Formula, Symmetry, System, Method, Remark, Result
0.25 ML O(fcc)/Ir(111)-(2×2), -, "Cl atom (bonded to W; Cl-W 2.31 Å) of intact adsorbed WCl5, coverage 0.98 per nm²", PBEsol ΔSCF on r2SCAN+rVV10 geometries, not checked against measurements; a bond of the surface opens, "core-level Cl 2p3/2 binding-energy shift (relative to Cl bonded to H in gaseous HCl, after adding the adsorbate-free surface's work function) -3.75 eV"
"one copper atom on an unsupported, defect-free monolayer of 1T-HfS2", -, -, rev-vdW-DF2 on r2SCAN+rVV10 geometries, not checked against measurements; may not be converged, barrier to pass through the sheet from where it lands 2.46 eV
hydroxyl-covered β-Ga2O3(010) slab with 5.8 terminal and 5.8 bridging OH per nm² of surface, -, "C atom (in C2H6Ga; bonded to 3 H and Ga; one of 2 alike) of the adsorbed product of the step O-H* + GaMe3 → O-GaMe2* + CH4, coverage 0.73 per nm²", PBEsol ΔSCF on r2SCAN+rVV10 geometries, not checked against measurements; the product may have lower forms, core-level C 1s binding-energy shift (relative to C bonded to 3 H and Ga in gaseous GaMe3) -1.18 eV
SiO2(101) surface (α-cristobalite) bearing 4.9 OH/nm² as single silanols, -, "reaction O-Sn(NMe2)3* + H → O-Sn(NMe2)2(NMeCH2)* + H2 (hydrogen abstraction by a radical; following O-H* + Sn(NMe2)4 → O-Sn(NMe2)3* + HNMe2; the grafted Sn is bonded to one O of the surface), 1.63 nm² cell", rev-vdW-DF2//r2SCAN+rVV10, not checked against measurements, "adsorption energy before reaction (negative if bound) -0.18 eV; reaction energy (from the separated reactants to the separated products) -0.76 eV; reaction energy (from the separated reactants to the adsorbed products, before desorption) -0.79 eV; desorption energy of the gaseous product 0.03 eV"
amorphous InGaZnO4 (cooled at 270 K/ps), -, "Ga atom (neighbours O at 1.81, 1.87, 1.89 and 1.90 Å; nearest metal Ga at 2.97 Å; 2.11 Å from the defect) at an O vacancy (charge +2; the missing O was bonded to 2 In and 1 Ga; nearest metals Ga at 2.1 Å, In at 2.4 Å, In at 2.8 Å, Ga at 3.5 Å and In at 3.8 Å)", r2SCAN ΔSCF, "not checked against measurements; a learned potential made the glass; includes a lasting rearrangement of the glass; without the cell's charged background, about 0.2 eV higher per unit of positive charge", core-level Ga 2p binding-energy shift (relative to its element's mean in the defect-free film) 0.63 eV
hydrogenated a-Si containing 10 atomic percent hydrogen (represented by H12Si108), -, "reaction Si-Si + H2 → Si-H + H-Si of one molecule with one Si-Si bond, mean over 3 typical bonds", r2SCAN+rVV10, "barely checked against measurements; a learned potential made the glass; some cells of the glass have a lower form; probably about 0.2 eV too low, to judge by coupled cluster on molecules", transition-state energy (relative to the free gas and the empty glass) 2.04 eV
hexagonal boron nitride, -, magnesium at an interstitial site, r2SCAN+rVV10, -, Bader charge of the Mg atom (defect charge +2) 1.73 e; Bader charge of the Mg atom (defect charge +1) 1.65 e
Rh, Fm-3m, "F migration by the interstitial mechanism, at the highest saddle for diffusion in three dimensions, F next to 6 Rh", DFT (r2SCAN), -, vibrational energy ħω of F in the fixed host (lower of two modes across the path) 33 meV; vibrational energy ħω of F in the fixed host (higher of two modes across the path) 34 meV
(41-52) twin–matrix interface in MoP (structure type WC), -, -, DFT (r2SCAN), not checked against measurements, grain boundary energy 1.899 J/m²; excess volume per area 0.34 Å
acid dissociation [CoF2(H2O)4] ⇌ [CoF2(OH)(H2O)]⁻ + H⁺ + 2 H2O in water, -, -, LC-ωPBE-D3(BJ)/SMD//B3LYP-D4 with no outer waters and a literature proton hydration energy, the same calculation in ωB97M-V/SMD missed its lab check; the method's mean absolute error on like measurements is 4.1 log units, pKa at 25 °C 8.7
bond-breaking step SiH4* → SiH3* + hydrogen adatom on molybdenum (110) with a preadsorbed N(CH3)2 density of 4.5 nm⁻², -, 1.12 nm² cell, optB88-vdW//rev-vdW-DF2, "the same calculation in rev-vdW-DF2 missed its lab check on clean surfaces' barriers; the layer rearranges into a higher form than its reference, and a lower one may exist; an adsorbed state may be short-lived; it may split as it lands", activation barrier from the adsorbed reactant 0.14 eV
reaction MoI4* + Si* → MoI3* + SiI* on Si-terminated tetragonal MoSi2(112), -, -, optB88-vdW//rev-vdW-DF2, "the same calculation in rev-vdW-DF2 missed its lab check; a lower path, on which other bonds change too, may exist", activation barrier from the separately adsorbed reactants 0.90 eV
aqueous cleavage of the Hf-O bond of Hf(OH)3-OY(OH)2(H2O) (a cluster model of doped or mixed HfO2) by HF2⁻, -, "3 further explicit waters, etchant at 1 mol/L, a path on which the metal first binds the new group", LC-ωPBE-D3(BJ)/SMD//B3LYP-D4, "this method missed its lab check; no saddle was found, so a constrained structure stands in for it; includes the metal's uptake of water; the metal may hold too few waters; forms with a further bridge, which can be much lower, were left out", "Gibbs energy of the third transition state relative to the separated reactants (Hf-O breaks, 25 °C) -93.6 kJ/mol"
"O vacancy (V_O) in an MIM stack of amorphous ZrO2 with TiN(001) electrodes, 5.2 more O atoms/nm²", -, "1.9 Å from the electrode's outer plane at interface 1, at a site bonded to 1 Ti + 2 Zr, 8.6×10¹³ per cm²", LAK, one site in one model; only metastable here; includes a wider rearrangement of the stack; only its sign was checked against measurements, shift of the electron barrier (positive if the effective work function rises) -0.20 eV
interstitial C near the interface of SiO2 on the polar faces of 4H-SiC, -, "2.2 Å into the amorphous SiO2 from interface 2, the C face, (000-1), of 4H-SiC against SiO2, bonded to 2 O + 1 Si at charge +2, bonded to 1 O + 2 Si at charge -2", hybrid DFT (HSE06), one site in one model; a metastable level; includes a wider rearrangement of the stack; this method missed its lab check, transition level above valence band of amorphous SiO2 (+1/0) 2.95 eV; transition level below conduction band of amorphous SiO2 (+1/0) 4.52 eV
"freestanding (111)-oriented HfO2 thin film 5 cation layers thick, cut from the ferroelectric orthorhombic Pca2_1 phase", -, "polar axis c, with 1 × (OH⁻ added on the positive face and H⁺ added on the negative face) per 45 Å² cell", LDA on r2SCAN+rVV10 geometries, not checked against measurements; sensitive to the arrangement of H, vacuum level at the polarization's positive face minus that at its negative face 0.44 eV